Calculated properties

Within r2SCAN+D3(BJ), substitutional Sb on the In site (Sb$_{In}$) (site 1 of 2) in indium orthovanadate-I (1-in-4 replacement) is found to have an energy of substitution of 1.8 eV.
tetragonal MnFe$_6$Ni$_7$ intermetallic [P4/mmm] was studied in HSE06, where its density of states N(E) averaged over approximately E$_F$ ± 0.4 eV equals 0.429 states/eV per atom, its spin polarization P close to the Fermi level equals -51.53 % and its maximum local spin moment equals 3.773 Bohr magnetons.
Ta2VC2 [R-3m] was studied in r2SCAN+SOC (remark: doubtful: it includes the strain energy of another functional's geometry), where its formation enthalpy equals -0.7 eV atom⁻¹.
Within PET-OMAD-S (machine-learned potential), substitutional Sn on the Mg site (SnMg) in tetragonal CaMg$_4$Pd$_2$ intermetallic [P4$_2$/mnm] (1-in-16 replacement) is found to have an energy of substitution of -0.7 eV.